Computed values

At the HSE level, an As dangling bond (backed by two Ga and one In) with added OH near the interface of Al2O3 on In0.5Ga0.5As(110) (0.6 Å into In0.5Ga0.5As from interface 1 (top (110) face of In0.5Ga0.5As, in contact with Al2O3)) (remark: one site in one model; one charge is only metastable; a lower structure may be missing; the passivant also bonds to other atoms; the passivant doesn't stay bonded at the defect; the defect moves or rebonds away from this site; a nearby site is lower; a lower state of another sort isn't counted; its depth differs with its charge; this method missed its lab check) shows a (0/-1) charge transition level above the VBM of In0.5Ga0.5As of -0.21 eV.